Calculated properties

When an O atom (neighbours Ga at 1.82 Å (which has 4 O), Ga at 1.87 Å (4 O), In at 2.27 Å (6 O); 2.66 Å from the defect) at an O vacancy (charge +2; the missing O was bonded to 2 Ga and 1 Zn; nearest metals Ga at 2.5 Å, Zn at 2.7 Å, Ga at 2.7 Å, Ga at 2.9 Å and Ga at 3.1 Å) in amorphous In-Ga-Zn-O (In:Ga:Zn = 1:2:1) is calculated with LAK ΔSCF on r2SCAN geometries (remark: not checked against measurements; a learned potential made the glass; without the cell's charged background, about 0.2 eV higher per unit of positive charge), the O 1s XPS binding energy shift vs. the mean over O atoms in the defect-free film is 0.58 eV.

When an H on metal at an O vacancy holding one H (charge -1; with two electrons trapped on metals) in amorphous In-Ga-Zn-O (In:Ga:Zn = 4:1:1) is calculated with HSE06 on r2SCAN geometries (remark: such values missed their lab check, which had only other elements; a learned potential made the glass; most sites may ionize in a larger cell; some sites aren't minima in HSE06; some sites include a lasting rearrangement of the glass; most sites are probably less stable than at charge +1), the magnitude of the ²H NQCC C_Q, 23-site average is 0.061 MHz, the unsigned quadrupolar coupling C_Q of the ²H nucleus, lowest value among 23 sites is 0.029 MHz, the largest ²H NMR quadrupolar coupling magnitude C_Q in a set of 23 sites is 0.096 MHz, the 1σ spread in the magnitude of C_Q(²H) across 23 sites is 0.017 MHz, the average absolute quadrupolar coupling constant C_Q of H-2, 3 sites bonded to 1 In is 0.062 MHz and the average absolute quadrupolar coupling constant C_Q of H-2, 6 sites bonded to 2 In is 0.062 MHz.

We ran r2SCAN on an In atom (bonded to 6 O; 3.28 Å from the defect) at interstitial H (charge -1; as a hydroxyl; nearest metals Ga at 2.3 Å, Ga at 2.4 Å, In at 2.8 Å, In at 3.0 Å and In at 3.1 Å) in amorphous In-Ga-O with In:Ga = 3:1 (remark: not checked against measurements; a learned potential made the glass; it may ionize in a larger cell; metals trap two of the electrons, and in HSE06 such forms are almost never as stable as charge +1; without the cell's charged background, about 0.2 eV higher per unit of positive charge; with the core hole its sign may differ) and found that its In 1s binding energy shift without final-state effects, relative to the In average in the defect-free film is 0.04 eV and its defect-induced initial-state shift in the In 1s binding energy of the same atom is -0.05 eV.

We ran optB86b-vdW on HfSSe on SnS2 with the S plane at the interface (S-Hf-Se upward), sliding from AbC AcB to AbC BaC stacking (stacking notation starts at the bottom, capitals mark anions, common in-plane lattice imposed on the layers) (remark: not checked against measurements; sensitive to the choice of valence shells) and found that its interlayer binding energy per unit area for the AbC BaC stacking is 20.67 meV/Å², its sliding barrier out of AbC BaC stacking is 21.04 meV per unit cell, its area-normalised sliding barrier from the AbC BaC stacking is 1.804 meV/Å², its sliding barrier out of AbC AcB stacking is 8.62 meV per unit cell and its τ_max for interlayer sliding out of AbC BaC stacking is 386 MPa.

When the second intermediate in the aqueous cleavage of the Si-Si bond of Si(OH)3-Si(GeH3)3 (a cluster model of SiGe) by F⁻ (3 further explicit waters, etchant at 1 mol/L, associative path; at this point: with the bond broken and a new group on the center) is calculated with B3LYP-D4/C-PCM, the Si–Si(leaving group) distance is 4.032 Å, the interatomic distance between Si and F in the new bond is 1.614 Å and the ∠(new bond, bond to LG) is 153 °.

We ran r2SCAN molecular dynamics on one impact of a neutral 25 eV Ar atom on α-quartz SiO2(0001), 9.7 geminal silanols/nm², after OH → F exchange of 6.3 per nm² (0 K slab, normal-incidence trajectory whose line lies 0.42 Å from F at the top and 1.70 Å from H 0.1 Å under the top) (remark: not checked against measurements; one trajectory, not a mean) and found that its exit angle of the scattered Ar from the surface normal is 29 ° and its scattering angle of reflected Ar relative to the incident direction is 151 °.

We ran ωB97M-V//ωB97X-D3(BJ) on the product complex for the gas-phase ligand-exchange reaction HfH(CH3O)3 + AlH3 → HfH2(CH3O)2 + AlH2(CH3O) (multiplicity: singlet) (remark: not checked against measurements) and found that its enthalpy minus the summed enthalpies of the isolated reactants, all at 298 K is -153.7 kJ/mol.

We ran r2SCAN on an O vacancy near the interface of HfO2/SiO2 on Si(001) (1.7 Å into the amorphous SiO2 from interface 3, the second interface of SiO2 with HfO2, at a site bonded to 2 Si, Fermi level at the VBM of Si, against O2 molecules) (remark: one site in one model; not checked against measurements) and found that its defect formation energy in charge state +1 is 7.15 eV and its defect formation energy in charge state 0 is 5.91 eV.

When Si DB with Si_2O backbonding near the SiO2/Si(001) interface (1.2 Å into the Si from interface 1, total charge 0, reaction: Si-H → bare Si + H on a nearby anion) is calculated with r2SCAN + harmonic transition-state theory (remark: one path at one site in one model; only H's modes are counted; no tunnelling; the same calculation in HSE06 missed its lab check), the hydrogen/deuterium rate ratio of the forward reaction at 125 °C is 2.4 and the hydrogen/deuterium rate ratio of the forward reaction at 400 °C is 1.8.

When S bound to a monovacancy in Co (P6_3/mmc, #194) (ferromagnetic state, S–Co coordination number 12) is calculated with RPBE, the Bader charge on S is -0.77 e, the QTAIM atomic basin volume of S is 14.6 Å^3, the magnetic moment on the S atom is 0.07 μB and the total magnetic moment change ΔM with respect to the pristine host is -1.9 μB.

We ran harmonic transition-state theory on RPBE//rev-vdW-DF2 on the reaction Ru(C6H6)(chd)* → Ru(cyclo[CH2CHCHCHCHCH])(C6H6)* + H* on Al/Ru-terminated RuAl(110) (chd: 1,3-cyclohexadiene) (remark: an adsorbate's ring lies on the surface, and has nearly left its metal; the barrier may be too low, as DFT didn't follow the whole path) and found that its log10 kb (s⁻¹ per site, unit coverages) at 300 °C is 3.0.

We ran r2SCAN ΔSCF on an O atom (neighbours Zn at 1.97 Å (which has 4 O), Ga at 1.99 Å (4 O), Zn at 2.02 Å (4 O), Zn at 2.03 Å (4 O); 3.78 Å from the defect) at an O vacancy with one H 4.0 Å away (charge -1; as H on metal; the missing O was bonded to 1 Ga and 2 Zn; the metals nearest to the vacant site are Zn at 1.4 Å, Zn at 1.7 Å, Ga at 2.1 Å, Ga at 3.1 Å and Zn at 3.2 Å) in amorphous Ga-Zn-O with Ga:Zn = 1:2 (remark: not checked against measurements; a learned potential made the glass; metals trap two of the electrons, and in HSE06 such forms are almost never as stable as charge +1; without the cell's charged background, about 0.2 eV higher per unit of positive charge) and found that its O 1s XPS binding energy shift vs. the mean over O atoms in the defect-free film is -0.06 eV.

We ran RPBE//r2SCAN+rVV10 on the etch step (*Si)2(*SiBr)SiBr + HF(g) → (*Si)2SiBrF + *SiHBr (HF breaking the Si-Si dimer bond) on (2×1)-reconstructed Si(100) surface with each dimer atom capped by a single Br (1.18 nm² surface cell) (remark: r2SCAN+rVV10 missed its lab check on barriers) and found that its activation energy from the adsorbed state is 2.01 eV, its transition-state energy minus the sum of the isolated reactant energies is 2.34 eV, its back-reaction barrier is 1.77 eV and its overall energy barrier (largest rise from any state to a later one) is 2.34 eV.

When a substitutional Na impurity in diamond-cubic Ge (Fd-3m, #227) (1×10²⁰ cm⁻³ defects in the -3 charge state, Na displaced on relaxation into an interstitial–vacancy-like pair, without phonon–carrier scattering) is calculated with r2SCAN + T-matrix and Boltzmann transport (remark: this method missed its lab check on dopants that give free carriers; rough, as an atom is too loosely held to be harmonic), the mean rate of pure mass-difference scattering of phonons by defects at 0.5 THz is 0.0050 ns⁻¹, the mean rate of pure mass-difference scattering of phonons by defects at 1 THz is 0.083 ns⁻¹, the mean rate of pure mass-difference scattering of phonons by defects at 1.5 THz is 0.48 ns⁻¹, the mean rate of pure mass-difference scattering of phonons by defects at 2 THz is 3.0 ns⁻¹, the mean rate of pure mass-difference scattering of phonons by defects at 3 THz is 19 ns⁻¹ and the mean rate of pure mass-difference scattering of phonons by defects at 4 THz is 23 ns⁻¹.

When H2Se adsorbed on bare C54-TiSi2(001) (coverage 0.64 per nm², intact) is calculated with r2SCAN+rVV10 (remark: the thin slab distorts; the surface is metastable, as it has a lower form; at best metastable, as a reacted form is lower in r2SCAN+rVV10), the shortest Se_ads–Ti_surf bond distance is 2.72 Å and the largest-magnitude change in Se-H bond length on adsorption (signed) is 0.014 Å.

We ran optB88-vdW on rev-vdW-DF2 geometries on an ordered monolayer of the amine C4H11N (R-NH2 → RNH2*, R = butyl) on uncoated ZrN(100) substrate (packing density 3.18 molecules/nm², 1 per supercell) (remark: not checked against measurements; noisy by about 0.05 eV) and found that its work function of the surface without the monolayer is 2.70 eV.

We ran r2SCAN+rVV10//rev-vdW-DF2 on the reaction SiCl4* → SiCl3* + Cl* on Si-terminated CoSi2(111) precovered with 0.7 iPr-dad per nm² (1.49 nm² cell, iPr-dad: 1,4-diisopropyl-1,4-diazabutadiene) (remark: the same calculation in rev-vdW-DF2 missed its lab check on clean surfaces' barriers) and found that its activation energy (Ea) relative to the adsorbed reactant state is 1.12 eV and its transition-state level on the energy profile, with the gas-phase reactant as zero is 0.59 eV.

When the gas-phase dissociation nacnac → CH3NC(CH3)CHCCH3 + NMe (parent molecule: the neutral radical of the N,N'-dimethyl-2,4-pentanediiminato ligand) is calculated with CCSD(T)//ωB97X-D3(BJ) (remark: not checked against measurements), the BDE at 0 K is 4.10 eV.

We ran r2SCAN on an In vacancy near the interface of pseudomorphic In0.5Ga0.5As on InP(001) (8.1 Å into the In0.5Ga0.5As from interface 1, at a site bonded to 4 As, Fermi level at the VBM of In0.5Ga0.5As, against tetragonal In) (remark: one site in one model; not checked against measurements) and found that its defect formation energy in charge state -1 is 3.54 eV, its defect formation energy in charge state -2 is 3.73 eV and its defect formation energy in charge state -3 is 4.13 eV.

We ran ωB97M-V/SMD//B3LYP-D4 on the Si-O bond-breaking step in wet etching of low-k SiCOH (modeled by the Si(CH3)(OH)2-OSi(OH)3 cluster) by aqueous HF2⁻ (with 3 extra explicit water molecules and 1 M etchant, via an associative route) (remark: this method missed its lab check) and found that its electronic energy change from the separated reactants to the first intermediate (adduct) is -41.4 kJ/mol.

We ran HSE06 (partly with r2SCAN force constants) + T-matrix and Boltzmann transport on a vanadium atom occupying a Zn lattice site in ZnInGaO4 (R3m, #160) (ordered structure, charge state +3, phonon-carrier scattering neglected, directionally averaged) (remark: the same calculation in r2SCAN missed its lab check on dopants that give free carriers; the defect's scattering is probably a little low; the real, disordered material conducts heat much less well) and found that its threshold defect concentration (10% decrease in lattice thermal conductivity κ_lat, 300 K) is 1.7e+19 per cm³ and its threshold defect concentration (50% decrease in lattice thermal conductivity κ_lat, 300 K) is 3.9e+20 per cm³.

When a Ge adatom on Ir(100) is calculated with transition-state theory on PBEsol with r2SCAN+rVV10's prefactor (remark: the same calculation in r2SCAN+rVV10 missed its lab check on barriers; the prefactor is assumed, and may be tenfold off), the surface exchange rate per path for the adatom at 25 °C is 2.7e-15 s⁻¹, the surface exchange rate per path for the adatom at 100 °C is 7.8e-10 s⁻¹, the surface exchange rate per path for the adatom at 250 °C is 0.0013 s⁻¹ and the surface exchange rate per path for the adatom at 400 °C is 3.7 s⁻¹.

We ran transition-state theory on r2SCAN+rVV10 on a single Ag adatom at an A step (with a square microfacet) of Re(0001) (remark: this method missed its lab check on barriers) and found that its hopping rate per path along the step edge, at its foot, at 25 °C is 3.4e+06 s⁻¹, its hopping rate per path along the step edge, at its foot, at 100 °C is 5.4e+07 s⁻¹, its hopping rate per path along the step edge, at its foot, at 250 °C is 1.3e+09 s⁻¹ and its hopping rate per path along the step edge, at its foot, at 400 °C is 7.3e+09 s⁻¹.

We ran r2SCAN on r2SCAN+rVV10 geometries on a surface Ti atom (bonded to 5 O, and to O of the adsorbate; 1.6 Å below the adsorbate-free surface's top heavy atom) beside the adsorbed product of the step O-Ti(C5Me5)(OMe)2* + H2O → O-Ti(C5Me5)(OH)(OMe)* + MeOH (earlier: Ti(C5Me5)(OMe)3 binds at O-H and loses OMe as MeOH) on hydroxylated anatase TiO2(001), with 4.7 terminal OH per nm² (coverage 0.78 per nm²) (remark: the real surface's full reconstruction is left out; the product may have lower forms) and found that its ground-state Bader charge of Ti is 2.35 e.